DFT results

α-PbO2-type TiO2 with 1 Pb for Ti and 1 O vacancy in 8 formula units, lowest arrangement found, stress-free | r2SCAN+rVV10 (remark: this method missed its lab check; the rutile cell is partly reconstructed; the α-PbO2-type cell is partly reconstructed; these methods wrongly put other TiO2 phases below rutile; the α-PbO2-type cell's phonons weren't tested) | total energy referenced to the rutile polymorph -65.3 meV per formula unit
(Al, Cl) co-doped anatase TiO2 (1 Al_Ti + 1 Cl_O in 8 f.u.), energetically preferred among sampled configurations, mechanically free | HSE06 on r2SCAN+rVV10 geometries (remark: the same calculation in r2SCAN+rVV10 missed its lab check; these methods wrongly put other TiO2 phases below rutile) | total energy referenced to the rutile polymorph -12.3 meV per formula unit
TiO2 in the anatase structure with Ti-site substitution of 1 Ge per 8 f.u., stress σ = 0 | r2SCAN+rVV10 (remark: this method missed its lab check; these methods wrongly put other TiO2 phases below rutile) | total energy referenced to the rutile polymorph 19.4 meV per formula unit
La/V co-substituted anatase TiO2 with 1 La and 1 V on the Ti sublattice per 8 f.u., energetically preferred among sampled configurations, mechanically free | r2SCAN+rVV10 (remark: this method missed its lab check; the rutile cell is partly reconstructed; these methods wrongly put other TiO2 phases below rutile) | total energy referenced to the rutile polymorph -36.8 meV per formula unit
TiO2 in the anatase structure with Ti-site substitution of 1 Sn per 16 f.u., stress σ = 0 | DFT-PBEsol (remark: the same calculation in r2SCAN+rVV10 missed its lab check; these methods wrongly put other TiO2 phases below rutile) | total energy referenced to the rutile polymorph -47.3 meV per formula unit
anatase-phase TiO2 in which 2 Zn and 4 Ta replace Ti atoms in a cell of 12 formula units, energetically preferred among sampled configurations, mechanically free | r2SCAN+rVV10 (remark: this method missed its lab check; these methods wrongly put other TiO2 phases below rutile) | total energy referenced to the rutile polymorph 34.8 meV per formula unit
α-PbO2-type TiO2 with 4 Al for Ti and 2 O vacancies in 12 formula units, energetically preferred among sampled configurations, mechanically free | HSE06 on r2SCAN+rVV10 geometries (remark: the same calculation in r2SCAN+rVV10 missed its lab check; the α-PbO2-type cell is probably only metastable; these methods wrongly put other TiO2 phases below rutile; the α-PbO2-type cell's phonons weren't tested) | total energy referenced to the rutile polymorph -10.0 meV per formula unit
anatase-type TiO2 containing 1 oxygen vacancy and 1 Ti-site Be for every 8 formula units, energetically preferred among sampled configurations, mechanically free | r2SCAN+rVV10 (remark: this method missed its lab check; these methods wrongly put other TiO2 phases below rutile) | total energy referenced to the rutile polymorph 17.7 meV per formula unit
α-PbO2-type TiO2 with 2 Zn for Ti and 2 O vacancies in 8 formula units, energetically preferred among sampled configurations, mechanically free | HSE06 on r2SCAN+rVV10 geometries (remark: the same calculation in r2SCAN+rVV10 missed its lab check; the rutile cell is probably only metastable; the α-PbO2-type cell is probably only metastable; the α-PbO2-type cell is partly reconstructed; these methods wrongly put other TiO2 phases below rutile; the α-PbO2-type cell's phonons weren't tested) | total energy referenced to the rutile polymorph -121.7 meV per formula unit
brookite TiO2, stress σ = 0 | HSE06 on r2SCAN+rVV10 geometries (remark: the same calculation in r2SCAN+rVV10 missed its lab check; these methods wrongly put other TiO2 phases below rutile; the brookite cell's phonons weren't tested) | total energy referenced to the rutile polymorph -40.8 meV per formula unit
anatase TiO2 with 2 In for Ti and 1 W for Ti in 8 formula units, lowest arrangement found, stress-free | DFT-PBEsol (remark: the same calculation in r2SCAN+rVV10 missed its lab check; these methods wrongly put other TiO2 phases below rutile) | total energy referenced to the rutile polymorph -5.5 meV per formula unit
(Ga, P) co-doped TiO2 in the α-PbO2 structure (1 Ga and 1 P on Ti sites per 8 f.u.), energetically preferred among sampled configurations, mechanically free | DFT (LDA) (remark: the same calculation in r2SCAN+rVV10 missed its lab check; the α-PbO2-type cell is partly reconstructed; these methods wrongly put other TiO2 phases below rutile; the α-PbO2-type cell's phonons weren't tested) | total energy referenced to the rutile polymorph 31.2 meV per formula unit
α-PbO2-type TiO2 with 1 Sr substituted for Ti and 1 O vacancy per 8 formula units, energetically preferred among sampled configurations, mechanically free | r2SCAN+rVV10 (remark: this method missed its lab check; the α-PbO2-type cell is probably only metastable; the α-PbO2-type cell is partly reconstructed; these methods wrongly put other TiO2 phases below rutile; the α-PbO2-type cell's phonons weren't tested) | total energy referenced to the rutile polymorph -85.2 meV per formula unit
anatase TiO2 with 2 Ga for Ti and 2 Cl for O in 8 formula units, lowest arrangement found, stress-free | DFT (LDA) (remark: the same calculation in r2SCAN+rVV10 missed its lab check; the anatase cell is probably only metastable; these methods wrongly put other TiO2 phases below rutile) | total energy referenced to the rutile polymorph -15.1 meV per formula unit
anatase-type TiO2 containing 1 oxygen vacancy and 2 Ti-site B for every 12 formula units, energetically preferred among sampled configurations, mechanically free | DFT (LDA) (remark: the same calculation in r2SCAN+rVV10 missed its lab check; the rutile cell is partly reconstructed; the rutile cell can't hold a distortion that may lower it; these methods wrongly put other TiO2 phases below rutile) | total energy referenced to the rutile polymorph 18.8 meV per formula unit
baddeleyite-type TiO2 with 4 Hf for Ti in 8 formula units, a single unstressed quasi-random cell | DFT (LDA) (remark: not checked against measurements; functionals give different forms of the baddeleyite-type cell; these methods wrongly put other TiO2 phases below rutile; the baddeleyite-type cell's phonons weren't tested) | total energy referenced to the rutile polymorph -146.2 meV per formula unit
anatase TiO2 with 1 Al for Ti and 1 interstitial Li in 8 formula units, lowest arrangement found, stress-free | DFT-PBEsol (remark: the same calculation in r2SCAN+rVV10 missed its lab check; these methods wrongly put other TiO2 phases below rutile) | total energy referenced to the rutile polymorph -99.8 meV per formula unit
anatase-phase TiO2 in which 1 Al and 1 Ta replace Ti atoms in a cell of 8 formula units, energetically preferred among sampled configurations, mechanically free | DFT (LDA) (remark: the same calculation in r2SCAN+rVV10 missed its lab check; these methods wrongly put other TiO2 phases below rutile) | total energy referenced to the rutile polymorph -30.2 meV per formula unit
TiO2 in the brookite structure with substitution of 2 Ce for Ti per 8 f.u., a single unstressed quasi-random cell | HSE06 on r2SCAN+rVV10 geometries (remark: the same calculation in r2SCAN+rVV10 missed its lab check; the rutile cell is partly reconstructed; these methods wrongly put other TiO2 phases below rutile; the brookite cell's phonons weren't tested) | total energy referenced to the rutile polymorph -73.7 meV per formula unit
α-PbO2-type TiO2 with 4 Ga for Ti and 2 O vacancies in 8 formula units, energetically preferred among sampled configurations, mechanically free | HSE06 on r2SCAN+rVV10 geometries (remark: the same calculation in r2SCAN+rVV10 missed its lab check; the rutile cell is probably only metastable; the α-PbO2-type cell is probably only metastable; the α-PbO2-type cell is partly reconstructed; these methods wrongly put other TiO2 phases below rutile; the α-PbO2-type cell's phonons weren't tested) | total energy referenced to the rutile polymorph -173.6 meV per formula unit
(Sc, P) co-doped TiO2 in the α-PbO2 structure (1 Sc and 1 P on Ti sites per 8 f.u.), energetically preferred among sampled configurations, mechanically free | HSE06 on r2SCAN+rVV10 geometries (remark: the same calculation in r2SCAN+rVV10 missed its lab check; the α-PbO2-type cell is partly reconstructed; these methods wrongly put other TiO2 phases below rutile; the α-PbO2-type cell's phonons weren't tested) | total energy referenced to the rutile polymorph -56.1 meV per formula unit
brookite TiO2 with 4 La for Ti and 2 O vacancies in 8 formula units, energetically preferred among sampled configurations, mechanically free | DFT (LDA) (remark: the same calculation in r2SCAN+rVV10 missed its lab check; the rutile cell is probably only metastable; the rutile cell is partly reconstructed; the brookite cell is probably only metastable; the brookite cell is partly reconstructed; these methods wrongly put other TiO2 phases below rutile; the brookite cell's phonons weren't tested) | total energy referenced to the rutile polymorph -42.7 meV per formula unit
anatase-type TiO2 containing 1 oxygen vacancy and 2 Ti-site Lu for every 12 formula units, energetically preferred among sampled configurations, mechanically free | r2SCAN+rVV10 (remark: this method missed its lab check; the rutile cell can't hold a distortion that may lower it; these methods wrongly put other TiO2 phases below rutile) | total energy referenced to the rutile polymorph -15.2 meV per formula unit
anatase-type TiO2 containing 1 oxygen vacancy and 2 Ti-site Nd for every 16 formula units, energetically preferred among sampled configurations, mechanically free | r2SCAN+rVV10 (remark: this method missed its lab check; the rutile cell is partly reconstructed; the rutile cell can't hold a distortion that may lower it; these methods wrongly put other TiO2 phases below rutile) | total energy referenced to the rutile polymorph -6.0 meV per formula unit